First-principles data

Q: What does r²SCAN give for an In atom (bonded to 6 O; to 5 O without the defect; 2.62 Å from the defect) at interstitial H (charge -1; as a hydroxyl; nearest metals In at 2.6 Å, In at 2.6 Å, In at 3.2 Å, Ga at 3.3 Å and Zn at 3.7 Å) in amorphous In-Ga-Zn oxide (In:Ga:Zn = 3:1:1) (remark: not checked against measurements; a learned potential made the glass; metals trap two of the electrons, and in HSE06 such forms are almost never as stable as charge +1; without the cell's charged background, about 0.2 eV higher per unit of positive charge; with the core hole its sign may differ)?
A: The initial-state contribution to the In 1s binding energy shift from the average over In atoms in the defect-free film is -0.06 eV and the ΔE_B(In 1s, initial state) with respect to the same site in the defect-free cell is 0.04 eV.

Task: estimate the r2SCAN+rVV10 result for polar orthorhombic HfO2 (space group Pca2_1) with 3.12% of the cations replaced by Al and 3.12% by Nb (stress-free, one quasi-random Hf30AlNbO64 cell, uniform polarization reversal with the polar and spacer layers swapping roles).
Answer: mean anion displacement relative to the cations 0.546 angstrom and effective anion charge averaged over the switching path -1.95 e

Task: estimate the r2SCAN+rVV10//rev-vdW-DF2 result for an adlayer of iPr-dad on Si-terminated NiSi2(111) (1.54 nm² cell, iPr-dad: 1,4-diisopropyl-1,4-diazabutadiene) (remark: not checked against measurements; the surface itself rearranges; a forced packing, past saturation).
Answer: mean adsorption energy (per adsorbate, negative for favorable adsorption) at a surface density of 2.6 nm⁻² -1.31 eV and mean adsorption energy (per adsorbate, negative for favorable adsorption) at a surface density of 3.3 nm⁻² 0.21 eV

Q: What does HISS give for a vacant O site with H and F introduced, near the interface of amorphous HfO2 on amorphous In3GaZn2O8 (0.1 Å into the amorphous HfO2 from interface 1) (remark: one site in one model; shallow levels aren't counted)?
A: The stable charge state across the a-In3GaZn2O8 band gap is 2 e.

Task: estimate the RPBE result for Ru_Ni at the 1/2⟨110⟩ edge dislocation in cubic Ni (nickel) (Fm-3m, #225) (Burgers vector 1/2⟨110⟩, line along ⟨112⟩, glide plane (111), one defect per 8.7 Å of line).
Answer: distance between Ru and its closest neighboring atom at the core 2.47 angstrom, Löwdin charge on Ru at the dislocation core -0.16 e, m_Hirshfeld(Ru) at the dislocation core 0.96 μ_B, distance of the lowest-energy site from the dislocation core centre 1.8 angstrom and percentage excess in Voronoi volume at its preferred site in the pristine core 5.5 %

Q: What does transition-state theory on HSE06-D3(BJ)//r2SCAN+rVV10 give for the reaction Mo(cht)(CO)2* + H2 → Mo(cht)(CO)2(H2) (which leaves the surface) on amorphous Al2O3 with 7.2 OH per nm², carrying the product of Mo(cht)(CO)3 → Mo(cht)(CO)2* + CO (1.11 nm² cell, gas at 10 Pa) (remark: not checked against measurements; one patch of a glass that a learned potential made; the slab has a lower form)?
A: The log10 of the net rate per site in s⁻¹ at 150 °C, for this reaction in the absence of competing ones is -6.9, the log10 of the net rate per site in s⁻¹ at 250 °C, for this reaction in the absence of competing ones is -4.2, the log10 of the net rate per site in s⁻¹ at 350 °C, for this reaction in the absence of competing ones is -2.8 and the log10 of the net rate per site in s⁻¹ at 450 °C, for this reaction in the absence of competing ones is -1.9.

Q: What does ωB97X-D3(BJ) give for gaseous W(OC6H5)Cl4?
A: The total dipole moment is 4.75 D.

Task: estimate the PBEsol result for Mg-for-Al substitution at the (112)[1-10] symmetric tilt grain boundary in the θ phase CuAl2 (one solute atom per 0.83 nm²) (remark: not checked against measurements; the fracture surfaces are metastable).
Answer: ΔW_sep per solute atom (Rice-Wang), solute at the most stable site of either fracture surface, negative for embrittlement -0.24 eV

Q: What does HSE06 (relaxed in HSE06) + transition-state theory with r2SCAN prefactors give for an O vacancy in amorphous Ga-Zn oxide (Ga:Zn = 5:1) (174-atom sample no. 7) (remark: a learned potential made the glass; not checked against measurements)?
A: The activation energy of the defect's diffusivity at charge +2, 100 to 400 °C is 1.27 eV and the base-10 logarithm of the diffusivity prefactor D_0 in cm²/s in the +2 charge state, 100–400 °C is -2.3.

Q: What does r2SCAN+rVV10 give for Zn_Ge in a puckered GeS single layer without substrate (remark: such values missed their lab check)?
A: The trap level E_t − E_v (-1/0) is 2.28 eV, the trap depth E_c − E_t (-1/0) is -0.30 eV and the (0/-1) charge transition level relative to the vacuum level is -3.05 eV.

Q: What does r2SCAN-D4//ωB97X-D3(BJ) give for the gas-phase DEA pathway from SiCl2(NH2) to the fragment anion NH2⁻ and its neutral counterpart SiCl2 (remark: not checked against measurements)?
A: The thermochemical onset at 0 K is 2.36 eV.

Q: What does r2SCAN + Boltzmann transport with a constant mean free path give for full-Heusler LuPd2Sn (r2SCAN structure) (remark: not checked against measurements)?
A: The three-axis average of the transverse orbital MR at a field-mean free path product of 100 T nm is 1.2 %, the three-axis average of the transverse orbital MR at a field-mean free path product of 1000 T nm is 35 %, the longitudinal orbital magnetoresistance Δρ/ρ at Bℓ = 100 T nm, averaged over three axes is 0.89 % and the longitudinal orbital magnetoresistance Δρ/ρ at Bℓ = 1000 T nm, averaged over three axes is 23 %.

Q: What does r2SCAN+rVV10 give for CO on the bare (110) surface of rutile TiO2 (coverage 0.87 per nm², intact)?
A: The net QTAIM charge of the adsorbate is 0.03 e and the adsorbate-induced shift of the vacuum level is -0.27 eV.

Task: estimate the HISS result for a V_O–2F complex near the a-Al2O3/bixbyite In2O3(001) interface (4.7 Å into the bixbyite In2O3 from interface 1) (remark: one site in one model; shallow levels aren't counted).
Answer: energetically favoured charge state throughout the energy gap of In2O3 in the bixbyite structure 0.00 e

Task: estimate the PBEsol at r2SCAN's lattice result for a H_i center in tetragonal HfSiO4 (hafnium(IV) silicate) (I41/amd, #141) (charge -1, C2h symmetry, local vibrational mode: the highest of 2) (remark: rough, as the stretch pulls hard on its neighbours).
Answer: mode frequency (harmonic) 2182 cm-1

Q: What does HSE06-D3(BJ)//r2SCAN+rVV10 give for the reaction O-H* + butanal → O-(butanal·H)* on amorphous SiO2 with 4.1 OH/nm² (1.45 nm² cell) (remark: r2SCAN+rVV10 missed its lab check on barriers; one patch of a glass that a learned potential made; the slab has a lower form)?
A: The activation barrier from the adsorbed state is 1.35 eV and the saddle-point energy relative to the isolated reactants is 0.12 eV.

Task: estimate the r²SCAN result for layered hexagonal (held flat) GaN with Li on 2.08% of the cation sites and Zr on 4.17% of the cation sites (stress-free, one quasi-random Ga45Zr2LiN48 cell) (remark: not checked against measurements).
Answer: a-axis lattice constant 3.321 angstrom and c 4.748 angstrom

Task: estimate the HSE06 (partly with r2SCAN force constants) + T-matrix and Boltzmann transport result for a Cd_Si center in 4H-carborundum (P63mc, #186) (4H polytype, hexagonal (h) Si site, charge -2, no free-carrier scattering, 1e20 defects/cm³, averaged over directions) (remark: the same calculation in r2SCAN missed its lab check on dopants that give free carriers; the defect's scattering is probably a little low; from a small supercell, whose images affect the defect strongly).
Answer: phonon thermal conductivity k_ph at 300 K for a Casimir length of 20 nm 25.9 W m-1 K-1, phonon thermal conductivity k_ph at 300 K for a Casimir length of 100 nm 55.4 W m-1 K-1 and phonon thermal conductivity k_ph at 300 K for a Casimir length of 1000 nm 88.9 W m-1 K-1

Task: estimate the ωB97M-V/SMD//B3LYP-D4 with 12 explicit outer waters result for the [Sb(SO4)(OH)(H2O)3] species in an aqueous medium (square pyramidal, singlet, ligand bound by 1 sulfuryl O; ligand, in any protonation state: sulfate).
Answer: total IAO charge of the explicit outer hydration shell 0.02 e

Q: What does LAK on r2SCAN geometries give for F-43m 3C-SiC with 1.56% Al occupancy of the C site (7.6×10²⁰ cm⁻³) (periodic array of neutral dopants, at the undoped r2SCAN lattice, no spin-orbit coupling) (remark: not checked against measurements)?
A: The calculated mean energy of the second-lowest majority-spin impurity band in the gap (above the valence band edge) is 1.20 eV, the calculated bottom of the second-lowest majority-spin impurity band in the gap (above the valence band edge) is 1.08 eV, the calculated top of the second-lowest majority-spin impurity band in the gap (above the valence band edge) is 1.33 eV, the filling of the second-lowest majority-spin impurity band in the gap is 100 %, the share on Al of the second-lowest majority-spin impurity band in the gap is 20 % and the 2nd-lowest majority-spin in-gap IB weight on Al's neighbors is 29 %.

Q: What does RPBE//rev-vdW-DF2 give for cyclic CCHCHCHCH adsorbed on Si-terminated TaSi2(10-12) (remark: the same calculation in rev-vdW-DF2 missed its lab check)?
A: The E_f (vs. CH4(g), H2(g)) is 6.72 eV.

Task: estimate the CCSD(T)//ωB97X-D3(BJ) result for the gas-phase ligand exchange ReF6 + Al(CH3)3 → Re(CH3)F5 + Al(CH3)2F (remark: not checked against measurements; strong spin-orbit coupling is left out).
Answer: Δ_rH(298 K) -123.6 kJ/mol

Task: estimate the transition-state theory on ωB97M-V//PBE0-D3(BJ) result for the gas-phase reaction TiCl3(NHiPr) → TiHCl3 + HN=CMe2 (remark: not checked against measurements; the saddle lies below the separated products).
Answer: log10 k∞ (s⁻¹) at 200 °C -5.7, log10 k∞ (s⁻¹) at 300 °C -2.4 and log10 k∞ (s⁻¹) at 400 °C 0.0

Q: What does ωB97M-V//ωB97X-D3(BJ) give for gaseous SnHBr (name: bromohydridotin)?
A: The Sn 5p component of the MO emptied upon vertical ionization is 33 %, the Br 4p component of the MO emptied upon vertical ionization is 27 %, the H 1s component of the MO emptied upon vertical ionization is 19 %, the Sn 5s component of the MO emptied upon vertical ionization is 19 % and the RMS radius of the orbital vacated by vertical ionization is 2.0 angstrom.

Task: estimate the HSE06 (relaxed in HSE06) result for the Cl dopant at the O site of amorphous In-Zn-O with cation ratio In:Zn = 1:3 (at an O site originally bonded to Zn at 1.92 Å, Zn at 2.15 Å, In at 2.17 Å, In at 2.43 Å) (remark: a learned potential made the glass; not checked against measurements; one site in one model).
Answer: energy of reaction of ½Cl2 with the oxygen vacancy of charge 0 to give a filled site of charge +1 (Fermi level at the bottom of the conduction band, negative if energetically favourable) -1.62 eV and energy of reaction of ½Cl2 with the oxygen vacancy of charge +2 to give a filled site of charge +1 (Fermi level at the bottom of the conduction band, negative if energetically favourable) -1.53 eV

Q: What does PBEsol ΔSCF on r2SCAN+rVV10 geometries give for a surface Ru atom (bonded to O and 9 Ru, and to Hf of the adsorbate; 1.2 Å below the adsorbate-free surface's top heavy atom; one of 2 alike) beside the adsorbed product of the step Hf(NMe2)4 → Hf(NMe2)3* + NMe2* on Ru(0001)-p(2×2)-O (θ = 1/4, hcp sites) (coverage 0.99 per nm²) (remark: its lab check passed, but had no case like this; the product may have lower forms)?
A: The Ru 3d5/2 binding energy (referenced to the Fermi level, calibrated to one measured line) is 279.90 eV and the XPS chemical shift of Ru 3d5/2 from the substrate component is -0.09 eV.

Task: estimate the ωB97M-V/C-PCM//B3LYP-D4 with no outer waters and a literature proton hydration energy result for the dissociation of aqueous [Fe(C6H5O2)(H2O)4]²⁺ into [Fe(C6H4O2)(H2O)4]⁺ and H⁺ (ligand, in any protonation state: catecholate) (remark: the same calculation in ωB97M-V/SMD missed its lab check; a ligand is largely a radical, so the oxidation state is only formal).
Answer: acid dissociation constant (pKa) at 25 °C -11.3

Q: What does LAK on r2SCAN geometries give for an O atom (bonded to 1 In and 2 Ga; to 1 In and 3 Ga without the defect; 3.98 Å from the defect) at an O vacancy holding one H (charge +1; as H on metal; the missing O was bonded to 1 In and 2 Ga; nearest metals Ga at 1.8 Å, In at 1.9 Å, Ga at 2.2 Å, Ga at 3.6 Å and Ga at 3.7 Å) in non-crystalline In–Ga–Zn oxide with [In]:[Ga]:[Zn] = 1:2:1 (remark: such values missed their lab check; a learned potential made the glass; includes a lasting rearrangement of the glass)?
A: The ¹⁷O NMR quadrupolar coupling parameter C_Q is 4.68 MHz.

Q: What does HSE06 on r2SCAN+rVV10 geometries give for Gd-doped tetragonal (P42/nmc) HfO2 with Gd on 12.5% of cation sites and compensating vacancies on 3.12% of O sites (clamped to the polar phase's (001) plane at 0% biaxial strain, in its own lowest orientation, one quasi-random Hf28Gd4O62 cell) (remark: not checked against measurements; the tetragonal cell is distorted, and is tetragonal only on average; 4f levels left out)?
A: The calculated band gap E_g (counting any defect levels) is 5.94 eV.

Task: estimate the LAK + Boltzmann transport result for D513 Ni2Al3(11-20) with one adsorbed F atom per cell (135 Å² surface cell) (remark: the same calculation in r2SCAN missed its lab check on pure metals).
Answer: drift-momentum loss fraction 1 − p on electron scattering (specular = 0) 0.240, Δρ·d per surface, thick-film limit, averaged over current directions 7.59 μΩ cm nm, thickness-normalised excess resistivity Δρ·d for one surface of a thick film, current in the [0001] direction 8.47 μΩ cm nm, thickness-normalised excess resistivity Δρ·d for one surface of a thick film, current in the [1-100] direction 6.71 μΩ cm nm, diffuse scattering cross-section per defect, σ_diff 23.1 Å² and rise in ρd above the clean-surface value, normalised to one defect per nm² 7.30 μΩ cm nm

Q: What does r2SCAN+rVV10 give for the ligand transfer F* + NbCl5 → Cl* + NbFCl4, which hands Cl to a top Hf atom (originally bonded to 5 F and 1 O) on amorphous HfO2 with 6.7 F per nm² (1.19 nm² cell) (remark: one patch of a glass that a learned potential made; the ligand ends on another atom; the surface is metastable, as it has a lower form)?
A: The Cl-Hf distance in the product between the atoms that were meant to bond is 3.38 Å.

Task: estimate the r2SCAN+rVV10 + SOC result for an adatom of In on free-standing monolayer h-BN (remark: the electrons may not be bound; such values missed their lab check).
Answer: trap level E_t − E_v (-1/0) 4.91 eV and (0/-1) charge transition level relative to the vacuum level -1.13 eV